crystal & symmetry & case & functional & remark & result \\
\hline
RbNaCdSe2 & I-4m2, No. 119 & - & PBEsol & doubtful & mean high-frequency relative permittivity 5.492; polarization-averaged long-wavelength refractive index 2.344 \\
In2Al5N4As3 & Cm, No. 8 & - & HSE06 & - & mean atomic volume 16.0 Å³/atom \\
MgCdZnS3 & R3m, No. 160 & -2% strain applied along the [11-20] axis & PBEsol & - & E(ε) − E(0) 1.675 meV atom⁻¹; applied uniaxial stress (σ > 0 for tension) -1.220 GPa \\
CsRbPdF4 & Pmmm, No. 47 & - & LC-ωPBE & - & computed Eg 10.08 eV \\